First-principles data

* SiC, Ga migration by the interstitial mechanism, 3C, charge +3: r²SCAN (remark: this method missed its lab check) ΔE_m for three-dimensional migration 2.74 eV
* tetragonal zinc diphosphide, vacancy-mediated Zn self-diffusion, ion charge: 2, path: the easiest: r2SCAN on a learned potential's paths barrier height for migration 1.25 eV
* θ-aluminium oxide, diffusion of Al-site Sn via Al vacancies, charge state -2: HSE (remark: The r2SCAN search in the smaller supercell gave a path whose top lies 0.3 eV above this path's highest saddle in that same cell; this method missed its lab check) migration energy E_m parallel to [0 1 0] 2.69 eV
* fcc copper, diffusion of Cu-site Al via Cu vacancies: r²SCAN ΔE_m for 3D migration 0.76 eV, energy of the highest-lying transition state in which the impurity atom moves 0.67 eV, diffusion activation energy 1.85 eV, vacancy formation energy 1.18 eV, solute-vacancy binding energy (positive = attractive) 0.08 eV; vs observed: Cu (Fm-3m): activation energy of diffusion = 1.7432 eV (for Al, host contains 4 percent Al)